According to r²SCAN, Ga substituting for As in Ba3Ca3As2P4 (P-62m) (1 in 6) has a theoretical largest spacing between adjacent energy levels near the Fermi level of 0.487 eV and a theoretical HOMO-LUMO energy gap ΔE_HL of 0.487 eV.

At the HSE level, Ga substituting for Co in CoB2O4 (C2/c) (25% Ga) (remark: not the ground state; doubtful) shows a theoretical largest spacing between adjacent energy levels near the Fermi level of 2.351 eV.